{"compound": "Sc7O6N2", "space_group": "P-1", "system": "(120) slab", "method": "r2SCAN", "γ_surf [J/m²]": 1.27}
{"compound": "Ta2Co2AlGe", "space_group": "P-4m2", "system": "(100) surface", "method": "r2SCAN", "γ_surf [J/m²]": 2.43}